Calculated properties

1. Zr2NbC3 in Immm: DFT (PBEsol) (remark: doubtful: it includes the strain energy of another functional's geometry) alloy formation enthalpy from the Fm-3m parent compounds ZrC and NbC -13.95 meV atom⁻¹